Computed values

- ErSi (erbium monosilicide) (space group Pnma, #62): r²SCAN ε2 at 0.5 eV excluding the intraband (Drude) term 13, ε2 at 0.75 eV excluding the intraband (Drude) term 21, ε2 at 1 eV excluding the intraband (Drude) term 24, ε2 at 1.25 eV excluding the intraband (Drude) term 16, ε2 at 1.5 eV excluding the intraband (Drude) term 14, ε2 at 2 eV excluding the intraband (Drude) term 13
- Ti3Te2 (space group I4/mmm, #139): r²SCAN+rVV10 ε2 at 3 eV excluding the intraband (Drude) term 16, ε2 at 5 eV excluding the intraband (Drude) term 8.0
- ordered NiGe0.75Si0.25 (space group Pm, #6): r²SCAN ε2 at 0.5 eV excluding the intraband (Drude) term 28, ε2 at 0.75 eV excluding the intraband (Drude) term 21, ε2 at 1 eV excluding the intraband (Drude) term 17, ε2 at 1.25 eV excluding the intraband (Drude) term 19, ε2 at 1.5 eV excluding the intraband (Drude) term 21, ε2 at 2 eV excluding the intraband (Drude) term 24
- LaAu3In7 (space group R-3c): r²SCAN ε2 at 0.5 eV excluding the intraband (Drude) term 64, ε2 at 0.75 eV excluding the intraband (Drude) term 78, ε2 at 1 eV excluding the intraband (Drude) term 74, ε2 at 1.25 eV excluding the intraband (Drude) term 55, ε2 at 1.5 eV excluding the intraband (Drude) term 44, ε2 at 2 eV excluding the intraband (Drude) term 28
- DyPdSn (space group Pnma, #62): r²SCAN ε2 at 0.5 eV excluding the intraband (Drude) term 32, ε2 at 0.75 eV excluding the intraband (Drude) term 18, ε2 at 1 eV excluding the intraband (Drude) term 18, ε2 at 1.25 eV excluding the intraband (Drude) term 19, ε2 at 1.5 eV excluding the intraband (Drude) term 17, ε2 at 2 eV excluding the intraband (Drude) term 13
- Ca3Cu3Zn (space group Cmcm): r²SCAN ε2 at 0.5 eV excluding the intraband (Drude) term 122, ε2 at 0.75 eV excluding the intraband (Drude) term 61, ε2 at 1 eV excluding the intraband (Drude) term 42, ε2 at 1.25 eV excluding the intraband (Drude) term 25, ε2 at 1.5 eV excluding the intraband (Drude) term 16, ε2 at 2 eV excluding the intraband (Drude) term 8.3
- Sc2SnAs (space group Cmcm, #63): r²SCAN ε2 at 0.5 eV excluding the intraband (Drude) term 23, ε2 at 0.75 eV excluding the intraband (Drude) term 15, ε2 at 1 eV excluding the intraband (Drude) term 13, ε2 at 1.25 eV excluding the intraband (Drude) term 14, ε2 at 1.5 eV excluding the intraband (Drude) term 13, ε2 at 2 eV excluding the intraband (Drude) term 16
- Zr3TiRu4 (space group Pmmm): r²SCAN ε2 at 3 eV excluding the intraband (Drude) term 23, ε2 at 5 eV excluding the intraband (Drude) term 16